Simulation summary

BaPbSO6 in P312 / MACE-MPA-0+D3(BJ) (machine-learned potential) (remark: without LO-TO splitting) / highest optical phonon frequency at Γ 653 cm^-1
RuCu3 in Pm-3m / PBEsol (remark: without LO-TO splitting) / highest optical phonon frequency at Γ 251 cm^-1
CsRbSr2Bi2 in P4mm / PET-MAD-S 1.6 (machine-learned potential) (remark: without LO-TO splitting) / highest optical phonon frequency at Γ 129 cm^-1
tetragonal copper zinc bromide Cu2ZnBr4 in P-42m, tetragonal, P = 4.5 GPa / PBEsol (remark: without LO-TO splitting) / highest optical phonon frequency at Γ 235 cm^-1